crystal & system & theory & remark & shortest bond length Ru-Ru [Å] & longest bond length Ru-Ru [Å] & bond length Ru-C (to the adsorbate) [Å] \\
\hline
clean Ru(0001) & surface Ru atom (bonded to 9 Ru, and to C of the adsorbate; 0.2 Å above the adsorbate-free surface's top heavy atom; one of 2 alike) beside the adsorbed product of the step W(CO)6 → W(CO)5* + CO*, surface coverage 0.99 nm⁻² & r²SCAN+rVV10 & the product may have lower forms & 2.70 & 2.76 & 2.05 \\